r2SCAN + spin-orbit coupling predicts that Cs₄O₅Sb₂ [#8] has an energy separation of the spin-split valence bands of 0.00 meV, a spin-splitting energy ΔE (CB) of 16 meV and a spin-splitting parameter α of the conduction band of 0.17 eV Å.
r2SCAN + spin-orbit coupling predicts that Hg2GeSiP4 [I-4] has an energy separation of the spin-split valence bands of 2 meV, a valence-band spin-splitting constant of 0.11 eV Å, a spin-splitting energy ΔE (CB) of 0.00 meV and a spin-splitting parameter α of the conduction band of 0.14 eV Å.
r2SCAN + spin-orbit coupling predicts that ClFrH₂ [#59] has an energy separation of the spin-split valence bands of 0.00 meV, a valence-band spin-splitting constant of 0.00 eV Å, a spin-splitting energy ΔE (CB) of 0.00 meV and a spin-splitting parameter α of the conduction band of 0.00 eV Å.
r2SCAN + spin-orbit coupling predicts that C12H10Cl2HgN2O4 [P-1] has an energy separation of the spin-split valence bands of 0.00 meV, a valence-band spin-splitting constant of 0.00 eV Å, a spin-splitting energy ΔE (CB) of 0.00 meV and a spin-splitting parameter α of the conduction band of 0.00 eV Å.
r2SCAN + spin-orbit coupling gives C₁₁H₇ClO₃ [#2] an energy separation of the spin-split valence bands of 0.00 meV, a valence-band spin-splitting constant of 0.00 eV Å, a spin-splitting energy ΔE (CB) of 0.00 meV and a spin-splitting parameter α of the conduction band of 0.00 eV Å.
r2SCAN + spin-orbit coupling gives AcH₄Ir [#15] an energy separation of the spin-split valence bands of 0.00 meV, a valence-band spin-splitting constant of 0.00 eV Å, a spin-splitting energy ΔE (CB) of 0.00 meV and a spin-splitting parameter α of the conduction band of 0.00 eV Å.
r2SCAN + spin-orbit coupling gives K₂LiO₄V [#36] an energy separation of the spin-split valence bands of 0.00 meV and a spin-splitting energy ΔE (CB) of 0.00 meV.
r2SCAN + spin-orbit coupling gives C₁₄H₃₀O₂₂S₂Zn [#2] an energy separation of the spin-split valence bands of 0.00 meV, a valence-band spin-splitting constant of 0.00 eV Å, a spin-splitting energy ΔE (CB) of 0.00 meV and a spin-splitting parameter α of the conduction band of 0.00 eV Å.
r2SCAN + spin-orbit coupling gives CsTlSe [P4/nmm] an energy separation of the spin-split valence bands of 0.00 meV, a valence-band spin-splitting constant of 0.00 eV Å, a spin-splitting energy ΔE (CB) of 0.00 meV and a spin-splitting parameter α of the conduction band of 0.00 eV Å.
r2SCAN + spin-orbit coupling gives Ag₈SiTe₆ [#31] an energy separation of the spin-split valence bands of 19 meV, a valence-band spin-splitting constant of 0.67 eV Å, a spin-splitting energy ΔE (CB) of 10 meV and a spin-splitting parameter α of the conduction band of 0.33 eV Å.
r2SCAN + spin-orbit coupling predicts that C8H5F [P21] has an energy separation of the spin-split valence bands of 0.00 meV and a spin-splitting energy ΔE (CB) of 0.00 meV.
r2SCAN + spin-orbit coupling gives AlFeH₃ [#63] an energy separation of the spin-split valence bands of 0.00 meV, a valence-band spin-splitting constant of 0.00 eV Å, a spin-splitting energy ΔE (CB) of 0.00 meV and a spin-splitting parameter α of the conduction band of 0.00 eV Å.
r2SCAN + spin-orbit coupling gives As₄Ca₃In₂ [#15] an energy separation of the spin-split valence bands of 0.00 meV, a valence-band spin-splitting constant of 0.00 eV Å, a spin-splitting energy ΔE (CB) of 0.00 meV and a spin-splitting parameter α of the conduction band of 0.00 eV Å.
r2SCAN + spin-orbit coupling predicts that AsK₃S₁₁Ta₂ [#9] has an energy separation of the spin-split valence bands of 0.00 meV and a spin-splitting energy ΔE (CB) of 19 meV.
r2SCAN + spin-orbit coupling predicts that F₆K₂Sr [#2] has an energy separation of the spin-split valence bands of 0.00 meV, a valence-band spin-splitting constant of 0.00 eV Å, a spin-splitting energy ΔE (CB) of 0.00 meV and a spin-splitting parameter α of the conduction band of 0.00 eV Å.
r2SCAN + spin-orbit coupling predicts that Ba2SbO2SI [P21/m] has an energy separation of the spin-split valence bands of 0.00 meV, a valence-band spin-splitting constant of 0.00 eV Å, a spin-splitting energy ΔE (CB) of 0.00 meV and a spin-splitting parameter α of the conduction band of 0.00 eV Å.
r2SCAN + spin-orbit coupling gives Ac₂Cs₃S₆Y [#12] an energy separation of the spin-split valence bands of 0.00 meV, a valence-band spin-splitting constant of 0.00 eV Å, a spin-splitting energy ΔE (CB) of 0.00 meV and a spin-splitting parameter α of the conduction band of 0.00 eV Å.
r2SCAN + spin-orbit coupling gives Sr3SnS4 [Pmm2] an energy separation of the spin-split valence bands of 0.00 meV, a valence-band spin-splitting constant of 0.14 eV Å, a spin-splitting energy ΔE (CB) of 62 meV and a spin-splitting parameter α of the conduction band of 1.0 eV Å.
r2SCAN + spin-orbit coupling gives NaO₅PbTa [#15] an energy separation of the spin-split valence bands of 0.00 meV, a valence-band spin-splitting constant of 0.00 eV Å, a spin-splitting energy ΔE (CB) of 0.00 meV and a spin-splitting parameter α of the conduction band of 0.00 eV Å.
r2SCAN + spin-orbit coupling predicts that ordered TlOBr₀.₅Cl₀.₅ [#25] has an energy separation of the spin-split valence bands of 0.00 meV, a valence-band spin-splitting constant of 0.07 eV Å, a spin-splitting energy ΔE (CB) of 5 meV and a spin-splitting parameter α of the conduction band of 0.30 eV Å.
r2SCAN + spin-orbit coupling predicts that C₂H₈CdCl₃N [#14] has an energy separation of the spin-split valence bands of 0.00 meV, a valence-band spin-splitting constant of 0.00 eV Å, a spin-splitting energy ΔE (CB) of 0.00 meV and a spin-splitting parameter α of the conduction band of 0.00 eV Å.
r2SCAN + spin-orbit coupling predicts that C₃H₂CuN₇ [#14] has an energy separation of the spin-split valence bands of 0.00 meV, a valence-band spin-splitting constant of 0.00 eV Å, a spin-splitting energy ΔE (CB) of 0.00 meV and a spin-splitting parameter α of the conduction band of 0.00 eV Å.
r2SCAN + spin-orbit coupling gives Rb₆S₆U [#148] an energy separation of the spin-split valence bands of 0.00 meV, a valence-band spin-splitting constant of 0.00 eV Å, a spin-splitting energy ΔE (CB) of 0.00 meV and a spin-splitting parameter α of the conduction band of 0.00 eV Å.
r2SCAN + spin-orbit coupling predicts that C₁₀H₂₀O₂ [#4] has an energy separation of the spin-split valence bands of 1 meV and a spin-splitting energy ΔE (CB) of 0.00 meV.
r2SCAN + spin-orbit coupling gives Li6Zn3(BO3)4 [P-1] an energy separation of the spin-split valence bands of 0.00 meV, a valence-band spin-splitting constant of 0.00 eV Å, a spin-splitting energy ΔE (CB) of 0.00 meV and a spin-splitting parameter α of the conduction band of 0.00 eV Å.
r2SCAN + spin-orbit coupling gives CsIO₆Sn [#149] an energy separation of the spin-split valence bands of 3 meV and a spin-splitting energy ΔE (CB) of 0.00 meV.
r2SCAN + spin-orbit coupling gives B₆Ba₂O₁₂Pb [#167] an energy separation of the spin-split valence bands of 0.00 meV, a valence-band spin-splitting constant of 0.00 eV Å, a spin-splitting energy ΔE (CB) of 0.00 meV and a spin-splitting parameter α of the conduction band of 0.00 eV Å.
r2SCAN + spin-orbit coupling gives perovskite BaS₃Zr an energy separation of the spin-split valence bands of 0.00 meV, a valence-band spin-splitting constant of 0.00 eV Å, a spin-splitting energy ΔE (CB) of 0.00 meV and a spin-splitting parameter α of the conduction band of 0.00 eV Å.
r2SCAN + spin-orbit coupling gives H₇Mg₂NaRu [#194] an energy separation of the spin-split valence bands of 0.00 meV, a valence-band spin-splitting constant of 0.00 eV Å, a spin-splitting energy ΔE (CB) of 0.00 meV and a spin-splitting parameter α of the conduction band of 0.00 eV Å.
r2SCAN + spin-orbit coupling gives La₂O₆RhSc [#14] an energy separation of the spin-split valence bands of 0.00 meV, a valence-band spin-splitting constant of 0.00 eV Å, a spin-splitting energy ΔE (CB) of 0.00 meV and a spin-splitting parameter α of the conduction band of 0.00 eV Å.
r2SCAN + spin-orbit coupling gives Rb2Tl2Se2S [C2/m] an energy separation of the spin-split valence bands of 0.00 meV, a valence-band spin-splitting constant of 0.00 eV Å, a spin-splitting energy ΔE (CB) of 0.00 meV and a spin-splitting parameter α of the conduction band of 0.00 eV Å.
r2SCAN + spin-orbit coupling gives AuInO₄Ra₂ [#123] an energy separation of the spin-split valence bands of 0.00 meV, a valence-band spin-splitting constant of 0.00 eV Å, a spin-splitting energy ΔE (CB) of 0.00 meV and a spin-splitting parameter α of the conduction band of 0.00 eV Å.